- 4H-CSi, Ti–S defect pair (Ti_Si–S_C), 4H polytype, charge 0, spin 1, on the quasi-cubic site of C and the quasi-cubic site of Si, about C3v symmetry, nucleus: C with 4 Si at 1.87 to 1.89 Å, 4.06 Å from the atom with the most spin, mean of 6 alike: HSE06 hybrid DFT carbon-13 contact hyperfine coupling 6.06 MHz, dipolar ¹³C hyperfine coupling constant T (A∥ = a_iso + 2T) 0.45 MHz, Voronoi spin population of the atom 0.008 electrons, s-projected spin magnetization within the atom's PAW sphere 0.002 electrons, integrated p spin density inside the atomic PAW sphere 0.003 electrons